bare (-111) surface of monoclinic ZrO2, C atom (in C3H5O2; bonded to 2 O and C) of reacted EtCOOH (split into C3H5O2 (on Zr) and H (on O)), coverage 0.75 per nm² | HSE06 ΔSCF on r2SCAN+rVV10 geometries (remark: not checked against measurements; other products may be lower; less sure, as electrons probably drifted into a level that the hole pulls down) | core-level shift of C 1s with respect to the C bonded to 2 O and C in gaseous propanoic acid: -1.24 eV
bare Ir(111) surface, C atom (in C2H5N; bonded to 3 H and N) of the adsorbed product of the step NMe2* → MeN=CH2* + H* (earlier: NMe2 is adsorbed alone), coverage 0.98 per nm² | RPBE ΔSCF on r2SCAN+rVV10 geometries (remark: not checked against measurements; the product may have lower forms) | core-level C 1s binding-energy shift (relative to C bonded to 3 H and N in gaseous HNMe2, after adding the adsorbate-free surface's work function): -1.04 eV
hydroxylated m-HfO2(-111) with terminal and bridging OH coverages of 2.3 and 2.3 nm⁻², C atom (in C6H14O2Ti; bonded to H, O and 2 C; C-O 1.45 Å, C-C 1.52 Å) of the adsorbed product of the step O-H* + O-Ti(OiPr)3* → (O)2Ti(OiPr)2* + iPrOH (earlier: Ti(OiPr)4 binds at O-H and loses OiPr as iPrOH), coverage 0.76 per nm² | HSE06 ΔSCF on r2SCAN+rVV10 geometries (remark: not checked against measurements; the product may have lower forms) | core-level C 1s binding-energy shift (relative to C bonded to H, O and 2 C in gaseous Ti(OiPr)4): -0.91 eV
F-terminated amorphous SiO2 (4.1 F nm⁻²), C atom (bonded to 2 N, and to Si of the surface) of intact adsorbed 1,3-dimethylimidazol-2-ylidene, coverage 0.69 per nm² | r2SCAN ΔSCF on r2SCAN+rVV10 geometries (remark: not checked against measurements; one small patch, and a learned potential made the glass; the surface is metastable, as it has a lower form) | core-level shift ΔEB of C 1s referenced to C bonded to 2 N in isolated IMe molecules: 2.21 eV | initial-state part of the C 1s shift (relative to C bonded to 2 N in gaseous IMe): 3.14 eV | final-state (screening) part of the C 1s shift (relative to C bonded to 2 N in gaseous IMe): -0.93 eV